Computed values

1. monoclinic Na4Y2ScInS8 (C2/m), +1% (100) biaxial strain: r2SCAN cell parameter a 13.41 Å, b 7.855 Å, lattice parameter c 8.057 Å, density 3.252 g/cm³, ⟨dNN⟩ 2.710 Å, shortest Y nearest-neighbour distance 2.727 Å
2. tetragonal La2Lu2SiGeO (I4mm): r2SCAN+rVV10 computed electronic band gap 0.00 eV
3. rhombohedral In6GaN7 (R3): B3PW91 computed lowest direct bandgap 1.034 eV
4. tetragonal PdFeCl4 (I-4), up-up-down-down spin configuration: WC total magnetic moment per atom 0.00 μB per atom